transition-state theory on optB88-vdW//r²SCAN+rVV10 (no better than guessing on published processes) run on adsorbate-free TiN(100) paired with non-crystalline Al2O3 bearing 7.2 OH per square nanometre, initial uptake of bis(ethylbenzene)molybdenum after the inhibitor acetic acid (100 Pa; a full layer wherever it stays), precursor pressure of 10 Pa (remark: r2SCAN+rVV10 missed its lab check on sticking probabilities; first steps on ideal surfaces, not a film's selectivity; one patch of a glass that a learned potential made; the slab has a lower form; this approach missed its lab check on selectivity; uptake on Al2O3 is rough; uptake on TiN(100) is rough) finished: lg of the uptake rate on TiN(100) relative to that on Al2O3, at 150 °C = -27.4, lg of the uptake rate on TiN(100) relative to that on Al2O3, at 250 °C = -22.7, lg of the uptake rate on TiN(100) relative to that on Al2O3, at 350 °C = -19.2